Calculated properties

Formula & System & Theory & Remark & Energy required to desorb the volatile reaction product [eV] \\
\hline
(101)-oriented α-cristobalite SiO₂ with 4.9 single surface silanol groups per square nanometer & etch step (*O)3SiCl + HCl(g) + H2O(g) → (*O)2SiCl2 + *OH + H2O(g) (HCl breaking the Si-O back bond, with H2O as the proton's relay), 1.63 nm² supercell & HSE06-D3(BJ)//r2SCAN+rVV10 with a CCSD(T) cluster correction & not checked against measurements; a better way to the gas may need less & 0.30 \\